r2SCAN+U predicts that Na3Ag3MnCl8 (space group No. 166) has an electron effective mass of 0.40 m_e. r2SCAN+rVV10 predicts that GdCBr (space group No. 12) has an electric field gradient V_zz at Br of 2.91 ×10²¹ V/m², a quadrupole asymmetry parameter for bromine of 0.05, an abs(C_Q) for Br of 21.7 MHz and a frequency of the uppermost Br NQR line of 10.9 MHz. r2SCAN meta-GGA gives La2GaSi3 (space group No. 44) a volume-normalized absorption cross section of a small nanosphere in water (400–700 nm) of 16 μm²/μm³ and a volume-normalized absorption cross section of a small nanosphere in water (700–1350 nm) of 6.1 μm²/μm³. r2SCAN+U gives ZnMn2O4 (space group Cm) a m_h* along b of 1.4 m_e and a m* of holes at 18° from the normal to (001) of 2.0 m_e. r2SCAN+rVV10 gives V3WTe7Se (space group No. 160) a DOS at E_F with SOC of 0.12 per eV per atom. r2SCAN meta-GGA predicts that LaRuIn (space group No. 12) has an abs(C_Q) for Ru of 185 MHz, a frequency of the uppermost Ru NQR line of 51.5 MHz, an electric field gradient V_zz at In of 16.0 ×10²¹ V/m², a quadrupole asymmetry parameter for indium of 0.52, an abs(C_Q) for In of 300 MHz and a frequency of the uppermost In NQR line of 48.8 MHz. r2SCAN+rVV10 gives C12H20O4 (space group No. 4) a compression modulus of 12 GPa. r2SCAN+rVV10 gives CsLaIn2Cl6 (space group No. 146) an electron effective mass of 17.00 m_e. r2SCAN meta-GGA predicts that MgAl2SiN4 (space group No. 121) has an abs(C_Q) for N of 1.03 MHz and a frequency of the uppermost N NQR line of 0.909 MHz. r2SCAN meta-GGA gives AgZn2Al6 (space group No. 15) a nearest-neighbour bond length d(Zn–Al) of 2.57 Å and a nearest-neighbour bond length d(Ag–Al) of 2.65 Å. r2SCAN meta-GGA predicts that NaScSeS (space group No. 160) has a C11 of 116 GPa, a C12 of 29.5 GPa, a C13 of 25.9 GPa, a C33 of 80.5 GPa, a C44 of 30.2 GPa and a C14 of 6.7 GPa. r2SCAN shifted to the HSE06 gap predicts that Ca2InTaO6 (space group No. 12) has a direct absorption onset at α = 1 μm⁻¹ of 5.92 eV, a calculated onset–gap separation (E_onset − E_gap) of 0.54 eV, a direct absorption onset at α = 10 μm⁻¹ of 6.21 eV, an optical absorption coefficient for vertical transitions at a wavelength of 589 nm of 0.00 per μm and an ideal PCE at 0.5 μm absorber thickness (direct transitions only) of 0.0 %.